Within evGW0@PBEsol, trigonal MgZn$_{5}$S$_{4}$Se$_{2}$ (space group P3m1) (at 4 gigapascals) is found to have a calculated electronic band gap of 3.1 eV. rhombohedral TaWCo$_{3}$Cu (space group R3m) was studied in WC, where its magnetic moment per atom equals 0.4 μ_B/atom. Within SevenNet-0 (machine-learned potential), tetragonal Ti$_{3}$Cu$_{5}$Al$_{2}$ (space group P4/mmm) is found to have an average volume per atom of 14 Å³/atom. orthorhombic InGa$_{5}$N$_{3}$As$_{3}$ (space group Pmm2) was studied in SevenNet-0 (machine-learned potential), where its B$_{0}$ equals 58 GPa.